With r²SCAN on HSE06 geometries, we obtain for the Sn–vacancy pair (V_Si–Sn_Si) in diamond cubic silicon (charge +1, spin 1/2, about C2h symmetry, nucleus: Si with 4 Si at 2.36 to 2.39 Å, 3.92 Å from the atom with the most spin, mean of 2 alike) (remark: sensitive to the k-mesh; the isotropic part lacks core polarization) a ²⁹Si isotropic hf coupling (Axx + Ayy + Azz)/3 of -10.5 MHz and a ²⁹Si anisotropic HFCC A_aniso (A∥ = A_iso + 2A_aniso) of -2.10 MHz.